First-principles data

Compound & Symmetry & System & Method & Remark & Result \\
\hline
Y$_{4}$Ir$_{3}$Au & P4/mmm & external pressure of 6 GPa & DFT-r2SCAN & doubtful & electronic DOS in a window of about ±0.2 eV centered on the Fermi energy 0.362 states/eV per atom \\
NbMoAl6 & P4/mmm & -4.5% uniaxial strain along [001], other dimensions held & DFT-PBEsol & - & electronic DOS in a window of about ±0.2 eV centered on the Fermi energy 0.486 states/eV per atom; energy relative to the unstrained structure 28.55 meV atom⁻¹; stress along the uniaxial loading direction (positive for tension) -13.82 GPa \\
PdAuAl2 & P-3m1 & on the lattice of PdAuIn2 & DFT-PBEsol & - & electronic DOS in a window of about ±0.2 eV centered on the Fermi energy 0.455 states/eV per atom; average Fermi velocity 8.289 10⁵ m/s; arithmetic mean of the Voigt and Reuss shear moduli 15.98 GPa; isotropic Young's modulus in the Voigt–Reuss–Hill (VRH) scheme 42.24 GPa; elastic tensor component C$_{11}$ 48.40 GPa; elastic tensor component C$_{12}$ 25.82 GPa \\
NiAs-type AlP & P6$_{3}$/mmc & (11$\bar{2}$0)-plane biaxial strain: -2.25%, cell clamped out of plane & MN15-L & - & electronic DOS in a window of about ±0.2 eV centered on the Fermi energy 0.066 states/eV per atom \\
ErZn$_{5}$ & P6/mmm & - & PBEsol+SOC & - & electronic DOS in a window of about ±0.2 eV centered on the Fermi energy 1.478 states/eV per atom; max. atomic spin moment m$_{s}$ 2.294 μ_B; maximum on-site orbital magnetic moment (absolute value) 3.230 μ_B \\
PtCuGaAl & F$\bar{4}$3m & - & DFT-HSE06 & - & electronic DOS in a window of about ±0.2 eV centered on the Fermi energy 0.184 states/eV per atom; average Fermi velocity 13.81 10⁵ m/s \\
ZnGaSnBi$_{3}$ & Imm2 & lattice fixed to that of ZnGaSnSb$_{3}$ & optB86b-vdW & - & electronic DOS in a window of about ±0.2 eV centered on the Fermi energy 0.113 states/eV per atom \\
ordered Sn$_{0.5}$Si$_{0.5}$P & I$\bar{4}$2d & - & r²SCAN+SOC & - & electronic DOS in a window of about ±0.2 eV centered on the Fermi energy 0.129 states/eV per atom \\
TiRuPd$_{2}$Si$_{5}$ & P3m1 & - & DFT-PBEsol & - & electronic DOS in a window of about ±0.2 eV centered on the Fermi energy 0.396 states/eV per atom \\
PtCu3 & Pmm2 & -1% uniaxial strain along [010] & DFT-PBEsol & - & electronic DOS in a window of about ±0.2 eV centered on the Fermi energy 0.351 states/eV per atom; average Fermi velocity 6.085 10⁵ m/s; energy relative to the unstrained structure 0.999 meV atom⁻¹; stress along the uniaxial loading direction (positive for tension) -2.508 GPa \\
VGe$_{2}$ & I4/mmm & - & DFT-PBEsol & - & electronic DOS in a window of about ±0.2 eV centered on the Fermi energy 0.428 states/eV per atom; average Fermi velocity 4.822 10⁵ m/s; arithmetic mean of the Voigt and Reuss shear moduli 113.2 GPa; isotropic Young's modulus in the Voigt–Reuss–Hill (VRH) scheme 270.8 GPa; relative energy vs. the Fddd polymorph 2.280 meV atom⁻¹; Hill-averaged Poisson ratio 0.196 \\
V$_{3}$Ir$_{2}$ & P4/mmm & - & DFT-PBEsol & - & electronic DOS in a window of about ±0.2 eV centered on the Fermi energy 0.978 states/eV per atom \\